DFT results

Crystal & Space group & System & Method & Cell volume per atom [A^3/atom] \\
\hline
Al3Ta2 & P4/m & - & r2SCAN-L & 16.2 \\
CuSc2O & R3m & -1.5% biaxial strain in the (0001) plane & r2SCAN meta-GGA & 14.3 \\
SrBaK2I6 & R3 & (0001) biaxial strain, ε = -0.5% & DFT (PBEsol) & 48.4 \\
Hf2C & R-3m & - & DFT (PBEsol) & 15.9 \\